Formula & Case & Functional & Remark & Quadrupole coupling C_Q of ¹⁷O [MHz] & Field-gradient asymmetry η \\
\hline
a-InGaZnO4 & O atom (bonded to 2 In and 1 Ga; 3.56 Å from the defect) at interstitial H (charge -1; as H on metal; nearest metals Ga at 1.6 Å, Ga at 2.1 Å, Zn at 3.3 Å, In at 3.3 Å and Ga at 3.3 Å) & r2SCAN & such values missed their lab check; a learned potential made the glass; usually not the lowest form at this charge & 4.40 & 0.54 \\